DFT results

- Fe3CoPtNi [P4mm, no. 99], ε_biax = +1% in the (001) plane: revPBE density of states within about 0.2 eV of the Fermi level 0.915 states/eV per atom, spin polarisation near the Fermi level -64.30 %, largest spin moment on one atom 2.797 μB
- PtS [P42/mmc], +1.5% biaxial strain in the (100) plane: GFN1-xTB (tight binding) energy relative to the unstrained cell 3.768 meV/atom, mean in-plane stress, positive in tension 2.074 GPa
- Sn3SeTe2 [P-3m1, no. 164], keeping the Pb3SeTe2 lattice: PBE mean distance to the nearest neighbour 3.203 Å, mean distance from the Sn site to its 6 nearest neighbours 3.226 Å
- HfSSe [P3m1, no. 156], ε_biax = -1.2% in the (0001) plane: PBE+D3(BJ) hole mass (harmonic mean over directions) 0.275 m_e, energy relative to the unstrained cell 3.807 meV/atom, mean in-plane stress, positive in tension -1.944 GPa
- MgPbO2 [P4/nmm]: PBEsol calculated band gap 1.75 eV
- ScCdInO4 [Imma, no. 74], ε_[100] = +3%, uniaxial: PBE energy relative to the unstrained cell 5.384 meV/atom, uniaxial stress, positive in tension 4.221 GPa
- ZrTaGe2 [Pmm2, no. 25], keeping the TiTaGe2 lattice: LDA density of states within about 0.2 eV of the Fermi level 0.444 states/eV per atom, mean Fermi velocity 6.013 10⁵ m/s
- silica (SiO2) [P41212, no. 92], at 5 GPa: HSE06@PBE calculated band gap 7.68 eV; vs measured: SiO2 (phase not stated) at ambient pressure: band gap = 9.0 eV (indirect)